Compound & Symmetry & System & Theory & Result \\
\hline
Ba3MgO4 & Cmmm & - & MACE-MPA-0 (machine-learned potential) & min. optical phonon freq. at Γ (imag. as negative) -180.6 1/cm \\
Br2ClNa3 & Cmcm & - & GGA-PBEsol & B_0 23 GPa \\
Fe4HfSi3 & P4/mmm & - & r2SCAN meta-GGA & volume 11.4 Å3/atom \\
PtAg3 & Pm-3m & +3% uniaxial strain along [111] & GGA-PBEsol & min. optical phonon freq. at Γ (imag. as negative) 109.0 1/cm \\